Simulation summary

Within PET-OMAD-S (machine-learned potential), monoclinic ZrHfSe₂Te₂ in #12 (remark: doubtful: it includes the strain energy of another functional's geometry) is found to have a ΔHf of -1.1 eV atom⁻¹.

monoclinic Co₄Mo₂NbHfSi₄ in #6 was studied in SevenNet-l3i5 (machine-learned potential), where its ΔHf equals -0.7 eV atom⁻¹.

orthorhombic ReMoW₂S₈ in #25 was studied in PBE+D3(BJ), where its ΔHf equals -0.8 eV atom⁻¹.

trigonal In₆AsP₂Sb₃ in #157 was studied in r2SCAN, where its ΔHf equals -0.3 eV atom⁻¹.

Within PBEsol, monoclinic GeSi₅ in #12 is found to have a ΔHf of 0.0 eV atom⁻¹.

monoclinic MgCaO₄ in #14 was studied in MACE-MPA-0+D3(BJ) (machine-learned potential), where its ΔHf equals -2.1 eV atom⁻¹.

Within MACE-MPA-0 (machine-learned potential), trigonal Ga₂AsSb in #156 is found to have a ΔHf of -0.2 eV atom⁻¹.

orthorhombic NiIrGe₂ in #31 was studied in PBE, where its ΔHf equals -0.3 eV atom⁻¹.

hexagonal WN in #186 was studied in PBEsol (remark: doubtful: it includes the strain energy of another functional's geometry), where its ΔHf equals -0.2 eV atom⁻¹. Experimentally, WN (phase not stated) has a formation enthalpy of -24 kJ/mol, or -0.124 eV/atom.

Within PBE, a 2D slab of monoclinic Ni₂Cl₃Br in #12 (1 layer) (remark: doubtful: it includes the strain energy of another functional's geometry) is found to have a ΔHf of -0.7 eV atom⁻¹.

Within PBE, monoclinic YLaO₃ in #11 is found to have a ΔHf of -3.5 eV atom⁻¹.

Within PET-OMAD-S (machine-learned potential), monoclinic Zn₄S₃Se in #8 is found to have a ΔHf of -0.8 eV atom⁻¹.

Within PBE, monoclinic Al₂GaInO₆ in #8 is found to have a ΔHf of -2.3 eV atom⁻¹.

hexagonal CuCaP in #194 was studied in PBE, where its ΔHf equals -0.9 eV atom⁻¹.

Within PBEsol, orthorhombic TiZrN₂ in #59 (remark: doubtful: it includes the strain energy of another functional's geometry) is found to have a ΔHf of -1.8 eV atom⁻¹.

Within PBE, tetragonal Ga₃Rb in #119 is found to have a ΔHf of -0.2 eV atom⁻¹.

Within PBEsol+D3(BJ), orthorhombic Mg₂LiNaF₆ in #38 (remark: doubtful: it includes the strain energy of another functional's geometry) is found to have a ΔHf of -3.2 eV atom⁻¹.

orthorhombic CoMoTi in #46 was studied in LDA (remark: doubtful: it includes the strain energy of another functional's geometry), where its ΔHf equals -0.2 eV atom⁻¹.

monoclinic Zn₇HgSe₈ in #6 was studied in PBE, where its ΔHf equals -0.6 eV atom⁻¹.

Within PBEsol+D3, a 2D slab of monoclinic GaCuI₄ in #12 (1 layer) (remark: doubtful: it includes the strain energy of another functional's geometry) is found to have a ΔHf of -0.5 eV atom⁻¹.

Within PBEsol, cubic AlCu₂Ni in #216 is found to have a ΔHf of -0.3 eV atom⁻¹.

Within PET-OMAD-S (machine-learned potential), NbIr3 in Pm-3m is found to have a ΔHf of -0.6 eV atom⁻¹.

Within PBE, LiBiI4 in Imma is found to have a ΔHf of -0.8 eV atom⁻¹.

Within rev-vdW-DF2, a 2D slab of monoclinic AlAgCl₄ in #12 (1 layer) (remark: doubtful: it includes the strain energy of another functional's geometry) is found to have a ΔHf of -1.2 eV atom⁻¹.

Sc2Ga2YN5 in I-4m2 was studied in PET-OMAD-S (machine-learned potential), where its ΔHf equals -1.2 eV atom⁻¹.

Within PET-OMat-S (machine-learned potential), Al2B2P3N in Fmm2 is found to have a ΔHf of -0.3 eV atom⁻¹.

Within PBE, cubic SnSe₂ in #227 is found to have a ΔHf of -0.3 eV atom⁻¹. In the lab, SnSe2 (P-3m1) shows a formation enthalpy of -121.34 kJ/mol.

monoclinic AlIn₂N₃ in #8 was studied in PBE, where its ΔHf equals -0.3 eV atom⁻¹.

orthorhombic Cd₅S₄Se in #44 was studied in PBEsol, where its ΔHf equals -0.6 eV atom⁻¹.

Within PBE+D3(BJ), rhombohedral GaS in #166 is found to have a ΔHf of -0.7 eV atom⁻¹. Measurements on GaS (P63/mmc) find a formation enthalpy of -46.4 kcal/mol (298 K, combustion calorimetry).

Within r2SCAN+D3(BJ), a 2D slab of rhombohedral ZnSnSe₂ in #160 (1 layer) (remark: doubtful: it includes the strain energy of another functional's geometry) is found to have a ΔHf of -0.4 eV atom⁻¹.

A 2D slab of W₂NbTaS₈ was studied in r2SCAN (remark: doubtful: it includes the strain energy of another functional's geometry), where its ΔHf equals -1.1 eV atom⁻¹.